{"compound": "F6In2MoNa", "space_group": "#123", "system": "P4/mmm chemical order, 33% hetero-pairs", "method": "MACE-MPA-0 (machine-learned potential)", "relative energy vs. Fm-3m ordering [meV/atom]": 72.15}
{"compound": "Al2NiPt", "space_group": "#123", "system": "P4/mmm chemical order, 67% hetero-pairs", "method": "DFT (r2SCAN)", "remark": "doubtful", "relative energy vs. Fm-3m ordering [meV/atom]": 38.70}
{"compound": "CuRuZn2", "space_group": "#131", "method": "rMS-RPBEl", "remark": "doubtful: it includes the strain energy of another functional's geometry", "relative energy vs. Fm-3m ordering [meV/atom]": -12.49}
{"compound": "Ba2InBiO6", "space_group": "P4/mmm", "system": "P4/mmm order with 67% unlike pairs", "method": "MS0", "relative energy vs. Fm-3m ordering [meV/atom]": 13.79}